First-principles data

crystal	case	theory	remark	initial-state ΔBE(Ga 1s) vs. the Ga mean in the defect-free film [eV]	Ga 1s binding energy shift without final-state effects, relative to the same atom in the absence of the defect [eV]
a-InGaZnO4 (cooling rate 270 K/ps)	Ga atom (with a share of the trapped electrons; neighbours O at 1.86, 1.86 and 1.88 Å; nearest metal Zn at 2.45 Å; 1.96 Å from the defect) at an O vacancy (charge 0; the missing O was bonded to 1 In, 1 Ga and 1 Zn; nearest metals Zn at 1.3 Å, Ga at 2.0 Å, In at 2.4 Å, Ga at 3.2 Å and Ga at 3.5 Å)	DFT-r2SCAN	not checked against measurements; a learned potential made the glass; with the core hole its sign may differ	0.13	0.33